First-principles data

r²SCAN+DMFT at 600 K with a fixed double counting gives FePdAs in P21/m (double counting: fixed, bands: r2scan, kelvin: 600) a magnetic ions' share of the states at the poorer edge of the gap by DMFT, taken as 0 if there is no gap or a wide band sets it of 0.00 %. DFT-r2SCAN gives the (130) surface of BiGaO3 in Cmcm a surface energy of 0.5 J/m².